Within r2SCAN, NiZr2S4 (C2/m, No. 12) is found to have an energy of formation of -1.48 eV per atom.
AuIn5Te8 (P-42m, No. 111) was studied in r²SCAN+rVV10, where its energy of formation equals -0.38 eV per atom.
Within r²SCAN+rVV10, HgH10C6O2 (P2_1/c, No. 14) (remark: no self-trapped carrier was found) is found to have a hole self-trapping energy of 0.00 eV.
Sn2Te2Se (R-3m) was studied in r²SCAN+rVV10, where its elongation of the equilibrium shape equals 1, its flatness of the equilibrium shape equals 2.328, its share of the equilibrium shape on its main form of face equals 45 %, its mean surface energy of the equilibrium shape equals 0.31 J/m², its formation energy of a 5 nm particle equals -0.213 eV per atom and its sphericity of the equilibrium shape equals 0.83.
Cu8Ag (I4/mmm, No. 139) was studied in r2SCAN, where its volume equals 12.1 Å³ per atom.
Within r2SCAN, LiTc3As2 (C2/m, No. 12) is found to have a net moment of 0.00 μB per atom.
A substitutional Co impurity at the Mg site (Co_Mg) in Mg2InSbN4 (Pmn2_1, No. 31) was studied in the study of a defect in HSE06 (with r²SCAN's lattice and size correction), where its defect's donor level by HSE06, below the conduction-band bottom equals 1.35 eV and its defect's deepest level by HSE06, from the nearer band edge equals 0.93 eV.
Within r2SCAN, interstitial F (F_i) in Sc2Zr3N4 (P-3m1, No. 164) is found to have a change of the cell's net moment with one F atom added of -3.7 μB.